Calculated properties

1L-Ga2Se3 (α-In2Se3 type) (in a form that is polar, but stacked as AbBaC, on its own relaxed lattice) was studied in PBEsol (remark: not checked against measurements), where its energy difference ΔE with respect to the polar phase equals 11.10 meV per 5-atom cell.

Within r²SCAN+rVV10, an α-In2Se3-type monolayer of Ga2S3 (at -4% biaxial strain, in a form with sixfold metals and the middle anion moved along a lattice vector, on the polar form's lattice) (remark: not checked against measurements) is found to have an energy difference ΔE with respect to the polar phase of 111.34 meV per 5-atom cell.

an α-In2Se3-type monolayer of In2Se3 (in a form with sixfold metals and the middle anion moved towards a lower metal, on its own relaxed lattice) was studied in r2SCAN (remark: not checked against measurements), where its energy difference ΔE with respect to the polar phase equals 33.36 meV per 5-atom cell.

an α-In2Se3-type monolayer of In2S3 (in a form with sixfold metals and the middle anion moved along a lattice vector, on its own relaxed lattice) was studied in r2SCAN (remark: not checked against measurements), where its energy difference ΔE with respect to the polar phase equals -7.16 meV per 5-atom cell.